Computed values

Crystal; Symmetry; Functional; Result
CuC6H8O4·2H2O; P-1; r²SCAN+rVV10; "distance between the nearest hydrogen and oxygen atoms 0.99 Å; distance between the nearest hydrogen and carbon atoms 1.09 Å; distance between the nearest carbon and oxygen atoms 1.24 Å; distance between the nearest copper and oxygen atoms 1.93 Å"
iron vanadate; P-1; r²SCAN+U+rVV10; "distance between the nearest vanadium and oxygen atoms 1.66 Å; distance between the nearest iron and oxygen atoms 1.93 Å"
AlCuPt2Sr; I-4m2; DFT (r2SCAN); "distance between the nearest platinum and aluminum atoms 2.53 Å; distance between the nearest platinum and copper atoms 2.53 Å; distance between the nearest strontium and platinum atoms 3.22 Å"
Zn3AgBa3; C2/m; DFT (r2SCAN); "NN Zn–Zn separation 2.59 Å; distance between the nearest silver and zinc atoms 2.77 Å; distance between the nearest barium and zinc atoms 3.35 Å; distance between the nearest barium and silver atoms 3.47 Å"
NH4FeS2O8; R3; r²SCAN+U+rVV10; "distance between the nearest nitrogen and hydrogen atoms 1.02 Å; distance between the nearest sulfur and oxygen atoms 1.44 Å; distance between the nearest iron and oxygen atoms 2.00 Å"
AlNaH3; Imm2; DFT (r2SCAN); "distance between the nearest aluminum and hydrogen atoms 1.64 Å; distance between the nearest sodium and hydrogen atoms 2.27 Å"
Sn2AuPtSr; P4/nmm; DFT (r2SCAN); "distance between the nearest platinum and tin atoms 2.63 Å; distance between the nearest gold and tin atoms 2.78 Å; distance between the nearest strontium and tin atoms 3.54 Å"
UH2I2Cl2; C2/m; r²SCAN+rVV10; "NN H–H separation 0.75 Å; distance between the nearest uranium and chlorine atoms 2.50 Å; distance between the nearest uranium and iodine atoms 3.09 Å"